{"formula": "YAgSn2Se4", "sg": "No. 10", "xc": "r²SCAN+rVV10", "volume per atom [Å³/atom]": 25.4}
{"formula": "Au2In3Sn", "sg": "No. 160", "xc": "r2SCAN meta-GGA", "volume per atom [Å³/atom]": 24.1}
{"formula": "VPd8Cu2", "sg": "No. 12", "xc": "r2SCAN meta-GGA", "volume per atom [Å³/atom]": 14.2}
{"formula": "Ni2MnFe3(PO4)6", "sg": "No. 146", "xc": "r²SCAN+U", "volume per atom [Å³/atom]": 11.8}
{"formula": "KNaRhF6", "sg": "No. 149", "xc": "r2SCAN meta-GGA", "volume per atom [Å³/atom]": 16.8}
{"formula": "Na2LiScBr6", "sg": "No. 146", "xc": "r²SCAN+rVV10", "volume per atom [Å³/atom]": 26.9}
{"formula": "Sc2FeCoGa4", "sg": "No. 6", "xc": "r2SCAN meta-GGA", "volume per atom [Å³/atom]": 15.7}
{"formula": "C12H14N2NiO8", "sg": "No. 2", "xc": "r²SCAN+rVV10", "volume per atom [Å³/atom]": 8.9}